hexagonal YNi<sub>2</sub>In (#194) was studied in PBEsol+SOC, where its density of states N(E) averaged over approximately E<sub>F</sub> ± 0.2 eV equals 0.668 states/eV per atom.

tetragonal YLu<sub>2</sub>Cu<sub>3</sub> (#123) (fixed YLu<sub>2</sub>Au<sub>3</sub> cell) was studied in r2SCAN, where its density of states N(E) averaged over approximately E<sub>F</sub> ± 0.2 eV equals 0.542 states/eV per atom.